Q: What does r2SCAN-D4//ωB97X-D3(BJ) give for the reactant complex of the gas-phase ligand exchange Ir(Me-amd)(CO)2 + AlCl3 → IrCl(CO)2 + Al(Me-amd)Cl2 (singlet; Me-amd: N,N'-dimethylacetamidinate) (remark: not checked against measurements)?
A: The enthalpy change from the free reactants at 298 K is -149.8 kJ mol⁻¹.

Q: What does r2SCAN give for an O atom (bonded to 3 Ga at 1.83 to 1.95 Å) in Ga2O3 with an amorphous structure (quenched structure 6, no defects) (remark: such values missed their lab check; a learned potential made the glass)?
A: The nuclear quadrupole coupling constant C_Q of ¹⁷O is 4.91 MHz and the quadrupolar asymmetry is 0.77.